Calculated properties

1. low-density a-InGaZnO4 (4.75 g/cm³) with interstitial H, In–H configuration (1.79 Å), 2.59 Å between H and the closest O, charge state q = -1: DFT (r2SCAN) (remark: a learned potential made the glass; this method's wavenumbers just missed their lab check) highest harmonic vibrational frequency of H 1496 cm⁻¹, Bader net charge on hydrogen -0.42 e
2. clean Ru(0001) surface, C atom (bonded to 2 F, and to 2 Ru of the surface) of intact adsorbed CF2, adsorbed at an areal density of 0.99/nm²: r²SCAN ΔSCF on r²SCAN+rVV10 geometries (remark: its lab check passed, but had no case like this) C 1s core-electron binding energy (CEBE) from EF on a scale anchored to one measured line 286.51 eV
3. methylated a-SiO2 representing SiOCH, with surface densities of 2.8 nm⁻² for Si-CH3 and 1.4 nm⁻² for OH, reaction O-H* + Ru(acac)2(CO)2 → O-Ru(acac)(CO)2* + Hacac (Ru(acac)2(CO)2 = bis(acetylacetonato)dicarbonylruthenium) at a full inhibitor layer of bis(dimethylamino)dimethylsilane (bound by SiMe2(NMe2)2 + H* → SiC4H12N* + C2H7N; 0.7 per nm²), 1.45 nm² periodic slab, gas held at 10 Pa: transition-state theory on r²SCAN+rVV10 (remark: not checked against measurements; one patch of a glass that a learned potential made; the slab may have a lower form; with estimated vibrations) Arrhenius activation energy for product desorption into the gas phase at 250 °C 1.14 eV, base-10 logarithm of the Arrhenius A factor for release of the gaseous product from the surface, in s⁻¹, at 250 °C 18.8, log10 k_des (k_des in s⁻¹) for the gaseous product at 250 °C 7.9
4. amorphous HfO2 film surface with an areal OH density of 6.7/nm², 2,2,6,6-tetramethyl-3,5-heptanedione (enol) adsorbed, in-plane cell area 2.39 nm²: transition-state theory on ωB97M-V//r²SCAN+rVV10 (remark: not checked against measurements; one patch of a glass that a learned potential made) Arrhenius desorption activation energy of the intact molecule at 250 °C 1.69 eV, common logarithm of k_des in s⁻¹ for the molecularly adsorbed species leaving intact at 150 °C -1.2, common logarithm of k_des in s⁻¹ for the molecularly adsorbed species leaving intact at 250 °C 2.6, common logarithm of k_des in s⁻¹ for the molecularly adsorbed species leaving intact at 350 °C 5.2, common logarithm of k_des in s⁻¹ for the molecularly adsorbed species leaving intact at 450 °C 7.1
5. c-Si, pair made of a monovacancy and a substitutional Ge impurity, M_tot = 1 μ_B at q = -1, M_tot = 0 μ_B at q = -2, metastable state at q = -1: DFT (r2SCAN) (remark: one vibration describes it poorly; one charge would lose its carrier to a band; such values missed their lab check) electron–phonon coupling strength (Huang–Rhys factor) in charge state -1, from the geometry of charge state -2 14, effective phonon energy ħΩ in charge state -1, along the -1/-2 configuration coordinate 14 meV, electron–phonon coupling strength (Huang–Rhys factor) in charge state -2, from the geometry of charge state -1 17, effective phonon energy ħΩ in charge state -2, along the -1/-2 configuration coordinate 16 meV, emission bandwidth at 0 K for hole capture by a center of charge -2 0.03 eV